Computed values

Zr2CuAs4 (P-4m2) was studied in MACE-MPA-0 (machine-learned potential), where its C44 equals 67.03 GPa, its Poisson's ratio (Voigt–Reuss–Hill average) equals 0.289, its polycrystalline longitudinal sound velocity equals 5.306 km s⁻¹, its speed of sound (shear waves, polycrystal) equals 2.890 km s⁻¹ and its elastic Debye temperature θ_D equals 363.3 K.
MgCdZn2Se4 (I-42m) was studied in MACE-MPA-0+D3(BJ) (machine-learned potential), where its C44 equals 26.88 GPa, its Poisson's ratio (Voigt–Reuss–Hill average) equals 0.347, its polycrystalline longitudinal sound velocity equals 4.042 km s⁻¹, its speed of sound (shear waves, polycrystal) equals 1.958 km s⁻¹ and its elastic Debye temperature θ_D equals 224.1 K.
Within Stillinger-Weber (force field), Hg6ZnS2Se5 (R3m) is found to have a C44 of 17.95 GPa, a Poisson's ratio (Voigt–Reuss–Hill average) of 0.338, a polycrystalline longitudinal sound velocity of 3.331 km s⁻¹, a speed of sound (shear waves, polycrystal) of 1.646 km s⁻¹ and an elastic Debye temperature θ_D of 184.8 K.
ZrAlC2 (P4/mmm) was studied in SevenNet-0 (machine-learned potential), where its C44 equals 104.2 GPa, its Poisson's ratio (Voigt–Reuss–Hill average) equals 0.260, its polycrystalline longitudinal sound velocity equals 8.243 km s⁻¹, its speed of sound (shear waves, polycrystal) equals 4.698 km s⁻¹ and its elastic Debye temperature θ_D equals 678.7 K.
CsGeSbI6 (P312) was studied in SevenNet-0 (machine-learned potential), where its C44 equals 3.35 GPa, its Poisson's ratio (Voigt–Reuss–Hill average) equals 0.315, its polycrystalline longitudinal sound velocity equals 1.696 km s⁻¹, its speed of sound (shear waves, polycrystal) equals 0.881 km s⁻¹ and its elastic Debye temperature θ_D equals 78.34 K.
Within PET-OMAD-S (machine-learned potential), ZrPd2Si2 (I4/mmm) is found to have a C44 of 71.52 GPa, a Poisson's ratio (Voigt–Reuss–Hill average) of 0.341, a polycrystalline longitudinal sound velocity of 5.651 km s⁻¹, a speed of sound (shear waves, polycrystal) of 2.777 km s⁻¹ and an elastic Debye temperature θ_D of 372.5 K.
Within PET-OMat-S+D3(BJ) (machine-learned potential), InAl7As5P3 (R3m) is found to have a C44 of 34.09 GPa, a Poisson's ratio (Voigt–Reuss–Hill average) of 0.277, a theoretical Vickers hardness (H_v, empirical model) of 5.890 GPa, a polycrystalline longitudinal sound velocity of 5.954 km s⁻¹, a speed of sound (shear waves, polycrystal) of 3.305 km s⁻¹ and an elastic Debye temperature θ_D of 388.7 K.
CaMgBiCl (R-3m) was studied in PET-OMAD-S+D3(BJ) (machine-learned potential), where its C44 equals 31.66 GPa and its Poisson's ratio (Voigt–Reuss–Hill average) equals 0.265.
Within DFT (LDA), half-Heusler HfPtGe (F-43m) is found to have a C44 of 86.24 GPa, a Poisson's ratio (Voigt–Reuss–Hill average) of 0.327, a polycrystalline longitudinal sound velocity of 4.463 km s⁻¹, a speed of sound (shear waves, polycrystal) of 2.262 km s⁻¹ and an elastic Debye temperature θ_D of 285.2 K.
Sc3Au2Zn (P4/mmm) was studied in MACE-MPA-0 (machine-learned potential), where its C44 equals 49.58 GPa, its Poisson's ratio (Voigt–Reuss–Hill average) equals 0.278, its polycrystalline longitudinal sound velocity equals 3.923 km s⁻¹, its speed of sound (shear waves, polycrystal) equals 2.176 km s⁻¹ and its elastic Debye temperature θ_D equals 268.5 K.
Within PET-OMAD-S (machine-learned potential), RuTi2 (I4/mmm) is found to have a C44 of 74.07 GPa, a Poisson's ratio (Voigt–Reuss–Hill average) of 0.280, a polycrystalline longitudinal sound velocity of 5.995 km s⁻¹, a speed of sound (shear waves, polycrystal) of 3.316 km s⁻¹ and an elastic Debye temperature θ_D of 448.5 K.
InGa2AlSb4 (R3m) was studied in DFT (LDA), where its C44 equals 26.30 GPa, its Poisson's ratio (Voigt–Reuss–Hill average) equals 0.269, its theoretical Vickers hardness (H_v, empirical model) equals 4.342 GPa, its polycrystalline longitudinal sound velocity equals 4.099 km s⁻¹, its speed of sound (shear waves, polycrystal) equals 2.303 km s⁻¹ and its elastic Debye temperature θ_D equals 247.2 K.